Computed values

formula & space group & functional & result \\
\hline
orthorhombic Fe2Sc3Ge7 & Cmmm, No. 65 & DFT (r2SCAN) & N_3d(EF) of Sc in states/(eV·Sc atom) 0.61; N_3d(EF) of Fe in states/(eV·Fe atom) 0.96; N_4s(EF) of Ge in states/(eV·Ge atom) 0.049; N_4p(EF) of Ge in states/(eV·Ge atom) 0.23 \\
monoclinic AgC2O2 & P21/c, No. 14 & r²SCAN+rVV10 shifted to the HSE06 gap & long-wavelength refractive index 2.08; optical dielectric constant 4.33; n at 589 nm 2.18; Δn(λ → ∞) 0.393; birefringence at 589 nm 0.465; Abbe number Vd 14 \\
orthorhombic Al3GaNiY & Cmcm, No. 63 & DFT (r2SCAN) & V/N 17.0 A^3/atom \\
monoclinic RhMn2S4 & C2/m, No. 12 & DFT (r2SCAN) & average volume of manganese atoms by Bader partitioning 10.2 Å3; average volume of rhodium atoms by Bader partitioning 14.1 Å3; average volume of sulfur atoms by Bader partitioning 20.7 Å3 \\
cubic WV6Ge & Pm-3, No. 200 & DFT (r2SCAN) & 11 component of the elastic stiffness tensor in Voigt notation 317 GPa; 12 component of the elastic stiffness tensor in Voigt notation 148 GPa; 44 component of the elastic stiffness tensor in Voigt notation 85.2 GPa \\
triclinic Cr2Ti3NbP6O24 & P1, No. 1 & r²SCAN+U & maximum spin moment within an atomic sphere 3.24 μ_B \\
monoclinic BiNa3Cl6 & C2, No. 5 & r²SCAN+rVV10 & hole effective mass at 4° from [101] 2.5 m_e; effective hole mass parallel to b 6.9 m_e; hole effective mass at 6° from [10−1] 10 m_e \\
trigonal Mg2K2Si2O7 & P-31m, No. 162 & DFT (r2SCAN) & me* 0.43 m_e \\
monoclinic ZrSc2Na2S6 & C2/m, No. 12 & hybrid DFT (HSE06) & computed lowest direct bandgap 2.97 eV; computed fundamental gap including spin–orbit effects 2.37 eV \\
Ni2InSn & Pmmn & DFT (r2SCAN) & reflection dip wavelength λ_dip 510 nm; reflectance at the dip 48 % \\
orthorhombic Sb6O15S2 & Ccc2, No. 37 & DFT (r2SCAN) & average volume of antimony atoms by Bader partitioning 18.8 Å3; average volume of oxygen atoms by Bader partitioning 14.6 Å3; average volume of sulfur atoms by Bader partitioning 3.6 Å3 \\
tetragonal InAgBa2 & P4/mmm, No. 123 & DFT (r2SCAN) & minimum barium–silver bond distance d_min 3.62 Å; minimum barium–indium bond distance d_min 3.62 Å \\